Calculated properties

Cu_4 cluster adsorbed on the α-cristobalite SiO2(101) surface at a coverage of 4.9 single silanols/nm², unreacted with the surface by DFT-PBEsol (remark: the same calculation in r2SCAN+rVV10 missed its lab check; the flat form isn't level) -> energy of the heaped or upright form less the flat-lying form 0.21 eV
5-atom Co cluster on the bare, p(2×2)-reconstructed Si(100) surface with buckled dimers, unreacted with the surface by rev-vdW-DF2 (remark: the same calculation in r2SCAN+rVV10 missed its lab check; an atom lies within the surface; rests on an intact structure that is metastable against reacting with the surface; its magnetic state differs between methods; the flat form isn't level) -> energy of the heaped or upright form less the flat-lying form -0.01 eV
3-atom Cu cluster on TiN(111) terminated by a complete NH layer at the positions of the next N layer, unreacted with the surface by r2SCAN+rVV10 (remark: this method missed its lab check; a lower flat form between the capping groups may have been missed; an idealized termination) -> energy of the heaped or upright form less the flat-lying form -2.01 eV
W4 on S-deficient monolayer MoS2 (freestanding, one S vacancy per 16 top S sites), unreacted with the surface by rev-vdW-DF2 (remark: the same calculation in r2SCAN+rVV10 missed its lab check; rests on an intact structure that is metastable against reacting with the surface; the flat form isn't level) -> energy of the heaped or upright form less the flat-lying form -0.54 eV